an O vacancy near the interface of SiO2 on the polar faces of 4H-SiC (model 3), 3.1 Å into the amorphous SiO2 from interface 2, the C face, (000-1), of 4H-SiC against SiO2, at a site bonded to 2 Si by TASK (remark: one site in one model; shallow levels aren't counted) → thermodynamically stable charge state over the entire 4H-SiC band gap 0.00 e